DFT results

We ran r2SCAN molecular dynamics on the recoil ejection of C from the surface of 4H-SiC(0001) (H-covered, one H atop each uppermost Si) (kick 50° from the outward normal at a random open azimuth to the C atom, which has 4 C-Si bonds to the surface and lies 2.10 Å below the highest atom, 0.98 nm² cell at 0 K, one trajectory after a recoil of 21.06 eV) and found that its rise of the C (at 47.19 fs) is 3.55 Å, its rise of the C (at 56.82 fs) is 4.04 Å, its rise of the C (at 68.33 fs) is 4.54 Å and its rise of the C (at 80.17 fs) is 5.01 Å.